Simulation summary

According to r2SCAN, La3Tl [#221] has a computed band gap with spin-orbit coupling of 0.00 eV. Experimentally, it has a band gap of 0 eV (L1_2, AuCu3 type, a metal, no gap).
According to r2SCAN+U, Sr2NbVO6 [#87] has a bulk over shear modulus of 1.81, a longitudinal sound speed of 7.30 km/s, a transverse sound speed of 4.12 km/s, a mean sound speed of 4.58 km/s, a Debye temperature of 589 K and a minimum lattice thermal conductivity of 1.6 W/(m K).
At the r2SCAN+rVV10 level, PtAu2In2Bi2 [#12] shows an electrons per atom (filled shells, In 5p) of 1.9, a band centre from the Fermi level (filled shells, In 5p) of -3.66 eV, an electrons per atom (filled shells, Bi 6s) of 1.8, a band centre from the Fermi level (filled shells, Bi 6s) of -11.01 eV, an electrons per atom (filled shells, Bi 6p) of 3.2 and a band centre from the Fermi level (filled shells, Bi 6p) of -3.16 eV.
According to r2SCAN shifted to the HSE06 gap, LiAgPuS3 [P21/m] has a refractive index at long wavelengths of 2.96, an electronic permittivity of 8.75, a refractive index at 589 nm of 2.73, a birefringence at long wavelengths of 0.423, a birefringence at 589 nm of 0.542 and an onset of direct absorption at 1 per μm of 1.29 eV.
At the r2SCAN level, SrMnCoP2 [#119] shows an interband ε2 (3 eV) of 8.8 and an interband ε2 (5 eV) of 7.0.
According to r2SCAN, Pd2Cu2Ag2Au [C2/m] has a nearest neighbours (Cu–Ag) of 2.70 Å, a nearest neighbours (Pd–Cu) of 2.71 Å and a nearest neighbours (Pd–Au) of 2.75 Å.
At the r2SCAN+rVV10 level, C34H20N2O8 [P-1] shows a mean Bader charge (C) of 0.28 e, a mean Bader charge (H) of 0.14 e, a mean Bader charge (O) of -1.22 e and a mean Bader charge (N) of -1.29 e.
At the r2SCAN level, Gd5C6Cl3 [#12] shows a volume of 19 Å³ per atom.